First-principles data

Formula  Symmetry  Case  Method  Remark  Result
tetragonal HgLi2I4  No. 111  neutral vacancy on the I sublattice, 28-atom cell  DFT (PBE)  -  net spin moment of the cell 0.924 μB; largest spin moment on one atom 0.234 μB
rhombohedral VInC2  No. 160  P atom occupying a C lattice site (next to 1 In and 3 V), 25% P  revPBE  doubtful: the moment doesn't fit the electron count, so bands are partly filled on this k-mesh  net spin moment of the cell 0.812 μB; largest spin moment on one atom 0.818 μB
CoAl2O4  Fd-3m  neutral Co vacancy, 56-atom cell  DFT (PBEsol)  -  net spin moment of the cell 2.981 μB; largest spin moment on one atom 2.452 μB
tetragonal Nb2ScLaO8  No. 82  neutral Cu interstitial, 24-atom cell  r2SCAN meta-GGA  -  net spin moment of the cell 1 μB; largest spin moment on one atom 0.465 μB
trigonal Cd5MgTe6  No. 156  Cu atom occupying a Cd lattice site (site 4 of 5), 1 in 15  r2SCAN+D4  doubtful  net spin moment of the cell 0.355 μB; largest spin moment on one atom 0.090 μB
trigonal zinc silicon nitride  No. 156  neutral Zn on the Si site, 36-atom cell  revPBE+D3  doubtful  net spin moment of the cell 0.000 μB
copper tungsten sulfide  -  As atom occupying a S lattice site in a sheet, 25% As  DFT (PBEsol)  doubtful  net spin moment of the cell 0.280 μB; largest spin moment on one atom 0.055 μB
triclinic Ga5InN6  No. 1  neutral vacancy on the Ga sublattice (site 2 of 5), 24-atom cell  B3LYP  -  net spin moment of the cell 3 μB; largest spin moment on one atom 0.544 μB
WO3  P4/nmm  N substituting for O (next to 1 W), 1 in 24  DFT (PBE)  -  net spin moment of the cell 1 μB; largest spin moment on one atom 0.367 μB
gallium(III) nitride  -  neutral vacancy on the N sublattice, 36-atom cell  DFT (PBE)  doubtful  net spin moment of the cell 0.359 μB; largest spin moment on one atom 0.024 μB
orthorhombic VTi2HfO8  No. 65  neutral vacancy on the O sublattice (next to 1 Hf, 1 Ti and 1 V), 24-atom cell  DFT-LDA  -  net spin moment of the cell 3.999 μB
trigonal Al2Ga4N3P3  No. 156  S atom occupying a P lattice site (site 1 of 3), 1 in 9  DFT-LDA  doubtful  net spin moment of the cell 0.000 μB; largest spin moment on one atom 0.000 μB
monoclinic In2ScYN4  No. 6  C atom occupying a N lattice site (site 5 of 8), 6.25% C  DFT (PBEsol)  -  net spin moment of the cell 0.957 μB; largest spin moment on one atom 0.200 μB
InGaSSe  -  Cd substituting for In in a sheet, 1 in 9  DFT (PBE)  doubtful: the moment doesn't fit the electron count, so bands are partly filled on this k-mesh  net spin moment of the cell 0.596 μB; largest spin moment on one atom 0.070 μB
rhombohedral copper chromium disulfide  No. 160  neutral vacancy on the S sublattice (6-fold site), 28-atom cell  DFT (PBEsol)  -  net spin moment of the cell 21 μB; largest spin moment on one atom 2.868 μB
tetragonal NaKBr2F8  No. 97  neutral vacancy on the Br sublattice, 24-atom cell  revPBE+D3(BJ)  -  net spin moment of the cell 1 μB; largest spin moment on one atom 0.497 μB
BN  P-6m2  neutral N vacancy (site 2 of 2), 48-atom cell  DFT-LDA  doubtful: the moment doesn't fit the electron count, so bands are partly filled on this k-mesh  net spin moment of the cell 0.756 μB; largest spin moment on one atom 0.031 μB
Na5ReO6  C2/m  neutral Na vacancy (site 2 of 3), 36-atom cell  DFT (PBE)  -  net spin moment of the cell 1 μB; largest spin moment on one atom 0.336 μB
beta-germanium(IV) nitride  No. 176  neutral N self-interstitial, 28-atom cell  DFT (PBEsol)  -  net spin moment of the cell 1 μB
tetragonal ordered Sn0.5Si0.5O2  No. 113  neutral vacancy on the Sn sublattice, 24-atom cell  RPBE  -  net spin moment of the cell 3.952 μB; largest spin moment on one atom 0.333 μB
rhombohedral ordered GaSe0.5S0.5  No. 160  Cd atom occupying a Ga lattice site (next to 1 Ga and 3 S), 25% Cd  PBE+D3(BJ)  doubtful  net spin moment of the cell 0.265 μB; largest spin moment on one atom 0.085 μB
monoclinic zirconium oxide  No. 14  P atom occupying an O lattice site (3-fold site), 1 in 16  DFT (PBE)  -  net spin moment of the cell 0.999 μB; largest spin moment on one atom 0.309 μB
SbSeI  Pnma  S substituting for I, 1 in 8  r2SCAN+D4  -  net spin moment of the cell 1 μB; largest spin moment on one atom 0.169 μB
tetragonal SnRuBa2O6  No. 123  Sb atom occupying a Sn lattice site, 1 in 4  HSE06 hybrid DFT  doubtful  net spin moment of the cell 7 μB; largest spin moment on one atom 1.082 μB